According to r2SCAN+D3(BJ)-ATM+SOC, the (010) ScGa2N3 surface (Cmc21) (d_slab = 8.6 Å) has an EA of 3.34 eV.
At the PBEsol level, Bi2VSbO8 (I-4) shows a hole effective mass (harmonic mean over directions) of 1.218 mₑ and a highest phonon frequency at q = 0 for the cell used in the calculation of 773.6 1/cm.
According to r2SCAN, V_{Ag} (q = 0) (next to 6 Ag and 6 Pd) in Pd2Ag5 (P-1) (28-atom host supercell) has a density of electronic states g(E) within roughly 0.4 eV on either side of the Fermi level of 0.272 states/eV per atom.
According to HISS+SOC, SnZn3S4 (P-43m) has a calculated band gap E_g of 1.37 eV.
According to PBEsol, Pb_{Ge} (next to 4 Co) in Sr2RuCo3Ge4 (C222) (1 of 12 replaced) (remark: doubtful: it relaxed to a cell whose proportions differ from the given one's by over 8%) has an energy of substitution of 1.47 eV.
According to PBEsol, Cs2ZnSnTe4 (I-42m) has a volume per atom of 36.7 Å³/atom.
According to HSE06, F_{O} (next to 2 Pt) in Ca2PtO4 (Pbam) (1 of 16 replaced) (remark: doubtful: the result may have an error that comes from the set-up or the analysis) has an average distance from the dopant site to its 2 nearest neighbors of 2.218 Å.
At the MS1 level, V_{La} (q = 0) in LaAsS (Pnma) (48-atom host supercell, chemical potentials taken from the elemental phases) (remark: doubtful: it includes the strain energy of another functional's geometry) shows an E_form of 7.89 eV.
According to r2SCAN, CuTi2Sb3 (P-4m2) has a density of electronic states g(E) within roughly 0.4 eV on either side of the Fermi level of 0.669 states/eV per atom.
According to r2SCAN, SrZn3Ga2 (P6/mmm) has a density of electronic states g(E) within roughly 0.4 eV on either side of the Fermi level of 0.302 states/eV per atom.
At the HSE06 level, Co_{Ir} in Sc2Ir (Fd-3m) (1 of 8 replaced) shows a density of electronic states g(E) within roughly 0.4 eV on either side of the Fermi level of 0.659 states/eV per atom.
At the HSE06 level, the (010) surface of NiCu2Sn4 (C2/m) (10.3 Å film) shows a calculated band gap E_g of 0.00 eV.
At the WC level, the (010) surface of Ga3AlBAs5 (Cm) (7.7 Å film) (remark: doubtful: it includes the strain energy of another functional's geometry) shows a surface energy γ of 0.66 J/m^2.
According to r2SCAN, V_{Ru} (q = 0) in TiRuZn (I4mm) (27-atom host supercell) has an average outward displacement of the defect's nearest neighbors of -0.017 Å and a largest host-atom relaxation distance of 0.120 Å.
At the r2SCAN level, V_{Sb} (q = 0) in BaIn2Sb (P4mm) (32-atom host supercell) shows a density of electronic states g(E) within roughly 0.4 eV on either side of the Fermi level of 0.328 states/eV per atom.
According to GAM, Mn_{Co} (site 3 of 6) in Co6NiCu5 (Pm) (1 of 12 replaced) has a density of electronic states g(E) within roughly 0.4 eV on either side of the Fermi level of 1.007 states/eV per atom, a degree of spin polarisation around E_F of -70.57 %, a net μ_spin per cell of 24.56 μ_B and a maximum site-projected spin moment of 3.534 μ_B.
At the MGGAC level, MgLa2Al (P4/mmm) shows a density of electronic states g(E) within roughly 0.4 eV on either side of the Fermi level of 0.661 states/eV per atom.
According to PBEsol, Al_{Hg} (site 2 of 2) in Hg2Zn3Se4Te (Cm) (1 of 6 replaced) (remark: doubtful) has an energy of substitution of -0.91 eV.
At the PET-MAD-S 1.6 (machine-learned potential) level, Fr3OI (P63/mmc) (remark: without LO-TO splitting) shows a highest optical phonon frequency at Γ of 332 1/cm.
At the DD-PBE0 level, P_{S} (site 1 of 3) in Cd2Zn4S3Se3 (P3m1) (1 of 12 replaced) (remark: doubtful: the run may have ended in a false, metastable or unconverged electronic or spin state) shows a calculated largest gap near E_F of 1.430 eV, a net μ_spin per cell of 0.000 μ_B and a maximum site-projected spin moment of 0.065 μ_B.
According to PBEsol, Al_{Mo} (q = 0) (14-fold site) in TiNb2Mo4Al (R-3m) (32-atom host supercell) has a density of electronic states g(E) within roughly 0.4 eV on either side of the Fermi level of 0.964 states/eV per atom.
At the r2SCAN level, W_{Nb} in Ti3Ta4NbC4 (P3m1) (1 of 4 replaced) shows a density of electronic states g(E) within roughly 0.4 eV on either side of the Fermi level of 0.569 states/eV per atom.
At the PBEsol level, a neutral Hf vacancy in Li2HfTeO6 (R3) (70-atom cell, from the pure elements) shows an E_form of 17.13 eV.
At the r2SCAN+rVV10 level, CdSnZn2Te4 (I-4) shows an electron band mass of 0.22 mₑ.
According to optB88-vdW, TiPt8 (I4/mmm) has a density of electronic states g(E) within roughly 0.4 eV on either side of the Fermi level of 0.842 states/eV per atom.
According to r2SCAN+D3(BJ), a two-dimensional structure of Li2TeI6 (R-3) (thickness 1 layer) has a cleaving energy of 0.20 J/m^2.
At the PBEsol level, the (11-20) Ti2GaC surface (R-3m) (d_slab = 9.1 Å) shows a density of electronic states g(E) within roughly 0.2 eV on either side of the Fermi level of 0.706 states/eV per atom.
At the r2SCAN level, V_{Cr} (q = 0) in Ba3ZrCr2O9 (P-3m1) (30-atom host supercell, chemical potentials taken from the elemental phases) (remark: doubtful) shows an E_form of 8.17 eV.
At the HSE06 level, the (11-20) MnFeNi2 surface (R3m) (d_slab = 6.1 Å) (remark: doubtful: the result may owe much to the strain of another method's geometry) shows a magnetic moment of 2.12 μ_B/atom.
At the r2SCAN level, the (010) Mg2ZnSi surface (Amm2) (d_slab = 11.7 Å) shows a density of electronic states g(E) within roughly 0.2 eV on either side of the Fermi level of 0.333 states/eV per atom.
At the PBEsol+DMFT level, the (100) BaPd2InGe surface (P4/nmm) (d_slab = 4.5 Å) shows a largest lasting magnetic moment of any d shell in the paramagnetic regime of 0.009 μ_B, a largest equal-time local magnetic moment of any d shell of 0.668 μ_B and a quasiparticle mass renormalization of 1.006.
According to optPBE-vdW, In2Ga3AsSb4 (Cm) has a calculated E_LUMO − E_HOMO of 0.000 eV.